First-principles data

amorphous In-Ga-Zn oxide (In:Ga:Zn = 1:1:2), O atom (bonded to 1 Ga and 2 Zn; 3.14 Å from the defect) at an O vacancy with one H 2.1 Å away (charge -1; as H on metal; the missing O was bonded to 1 Ga and 3 Zn; the metals nearest to the vacant site are Ga at 1.5 Å, Zn at 1.7 Å, Zn at 1.8 Å, Zn at 2.0 Å and Zn at 3.3 Å) / r2SCAN (remark: not checked against measurements; a learned potential made the glass; it may ionize in a larger cell; metals trap two of the electrons, and in HSE06 such forms are almost never as stable as charge +1; without the cell's charged background, about 0.2 eV higher per unit of positive charge; with the core hole its sign may differ) / initial-state O 1s core-level binding energy shift relative to the O average in the defect-free film: -0.47 eV / O 1s BE shift (initial state only, same atom, defective minus pristine): -0.01 eV